First-principles data

formula & space group & case & theory & remark & result \\
\hline
MnAsSe & - & (001) film, about 8 Å thick (on the ordered crystal's own axes), with Bi for the outermost As & v2-sregTM & doubtful & electron affinity (EA) 4.32 eV \\
Fe7Co intermetallic & P-6m2, no. 187 & (11-20) facet, 3.6 Å film & PBEsol & doubtful: the cells may differ in a second way, such as a distortion that only some of them made, so their differences needn't come from the stated change & WF 3.96 eV \\
YCoSi (yttrium cobalt silicide) & P4/nmm, no. 129 & - & PBEsol & - & elastic tensor component C33 111.2 GPa; elastic tensor component C44 61.99 GPa; VRH Poisson's ratio 0.267; longitudinal acoustic velocity (polycrystalline average) 5.545 km/s; aggregate shear-wave velocity V_S 3.126 km/s; Θ_D (elastic) 403.9 K \\
Nb6SnPb intermetallic & Pm-3, no. 200 & - & PBEsol & - & bulk modulus K 173 GPa \\
TiV2MoO10 (titanium vanadium molybdenum oxide) & P4, no. 75 & - & r2SCAN & - & cell length a 6.592 Å; lattice parameter c 4.125 Å \\
AcLaS4 (actinium lanthanum sulfide) & - & film with its surfaces parallel to the (010) planes, about 8 Å thick (on the ordered crystal's own axes), with Sc for the outermost Ac & PBEsol & - & average nearest-neighbour interatomic distance 2.447 Å; height difference Δz between the highest and lowest atoms 5.145 Å; separation between a replacement atom and the closest atom in the rest of the thin film 2.439 Å \\
CaPt2GeSi & P4/nmm & (100) surface, 10.6 Å film & PBEsol & - & density of electronic states g(E) within roughly 0.2 eV on either side of the Fermi level 0.399 states/eV per atom \\
Pd3In intermetallic & P63/mmc, no. 194 & (0001) facet, 20.4 Å film & HISS & doubtful: it includes the strain energy of another functional's geometry & γ_surf 1.23 J/m² \\
RbTmO2 (rubidium thulium oxide) & R-3m, no. 166 & (11-20) facet, 3.4 Å film & mBEEF & - & IP 3.72 eV \\
beta-NaFeO2-type magnesium silicon nitride & - & point defect Se_N (site 1 of 2), 1 in 16 & PBEsol & - & total magnetic moment per cell 1 Bohr magnetons; maximum local spin moment 0.094 Bohr magnetons \\
Ba8Sb5Te & I-4, no. 82 & neutral point defect V_Ba (site 2 of 2), 28-atom cell, from the pure elements & r2SCAN & - & defect formation enthalpy ΔH_f 4.05 eV \\
Ag3Cu intermetallic & R-3m, no. 166 & (11-20) facet, 12.7 Å film & vdW-DF3-opt2 & - & WF 4.45 eV \\
PtPd3 intermetallic & I4/mmm, no. 139 & (100) facet, 3.9 Å film & HSE06 & - & density of electronic states g(E) within roughly 0.2 eV on either side of the Fermi level 1.030 states/eV per atom \\
Cd4Zn3Se2Te5 & R3m & neutral Cd vacancy (next to 4 Te), 42-atom cell, from the pure elements & HSE06 & doubtful: it includes the strain energy of another functional's geometry & defect formation enthalpy ΔH_f 2.85 eV \\
ordered MoAs0.75P0.25 & Pm, no. 6 & point defect Si_As (site 1 of 3), 1 in 12 & HSE06 & - & density of electronic states g(E) within roughly 0.4 eV on either side of the Fermi level 0.387 states/eV per atom \\
Hf3S2Se6Ta & P2/m, no. 10 & neutral point defect Se_S, 36-atom cell & HSE06+D3(BJ) & - & density of electronic states g(E) within roughly 0.4 eV on either side of the Fermi level 0.244 states/eV per atom \\
NaSrCuF6 (sodium strontium copper fluoride) & P312, no. 149 & - & PBEsol & - & maximum local spin moment 1.133 Bohr magnetons \\
hexagonal LiO & P63/mmc & Mg substituting for Li (site 2 of 2), 1 in 16 & LDA & doubtful: it includes the strain energy of another functional's geometry & substitution energy E_sub 0.14 eV \\
Te2As2S & R-3m & - & LDA & - & bulk modulus K 42 GPa \\
MoCuAl2 intermetallic & Cmmm, no. 65 & neutral point defect V_Mo, 32-atom cell & HSE06 & - & density of electronic states g(E) within roughly 0.4 eV on either side of the Fermi level 0.263 states/eV per atom \\
Mn2Fe5Co & I4mm & (100) surface, 9.8 Å film & PBEsol & - & calculated band gap 0.00 eV \\
Rb2MgCdF6 (rubidium magnesium cadmium fluoride) & Fm-3m, no. 225 & neutral point defect V_F, 30-atom cell, from the pure elements & r2SCAN & - & defect formation enthalpy ΔH_f 5.76 eV \\
Br4Co3RhTe4 & R3m, no. 160 & - & r²SCAN+rVV10 & doubtful & reciprocal of the direction-averaged inverse hole effective mass 2.158 m_e \\
CoRuP2 (cobalt ruthenium phosphide) & P21/m, no. 11 & (001) facet, 5.8 Å film & HSE06 & - & WF 5.52 eV \\